AgLi3Se2 [R-3m]
functional: r2SCAN
hole mass (harmonic mean over directions): 0.600 m_e

FeAsS [P21/c], (100) biaxial strain, ε = +2%
functional: PBEsol
remark: doubtful
electron effective mass: 3.03 m_e